First-principles data

r2SCAN with independent particles and r2SCAN's gap predicts that NaCl-type SrTe (gap: own, wavelength: 450, thickness: 500) has a polarization anisotropy of the absorption onset of 0.00 eV, an α(450 nm) of 0.00 per μm, a theoretical maximum solar cell efficiency for a film 500 nm thick of 4.0 % and an independent-particle electronic dielectric constant of 5.60.
r2SCAN with independent particles and HSE06's gap gives GdOF [#166] (gap: HSE06, wavelength: 589, thickness: 500) a polarization anisotropy of the absorption onset of 0.24 eV, an α(589 nm) of 0.00 per μm, an independent-particle electronic dielectric constant of 3.31 and an Abbe number Vd of 57.4.